Simulation summary

Task: estimate the DFT (r2SCAN) result for In3Al2P3Sb2 (space group R3m).
Answer: heat of formation -0.3 eV per atom